Simulation summary

crystal; system; method; remark; H solution energy relative to half a gas-phase H₂ molecule (negative if exothermic) [eV]; energy relative to the adsorbed state H* [eV]
atomic hydrogen incorporated interstitially just below the Si-terminated (021) facet of ZrSi₂; axes c < a < b, 1.6 H atoms/nm², most stable site within 2.58 Å below the surface; r2SCAN+rVV10 on rescaled rev-vdW-DF2 geometries; the same calculation in rev-vdW-DF2 missed its lab check on pure metals; 0.36; 0.93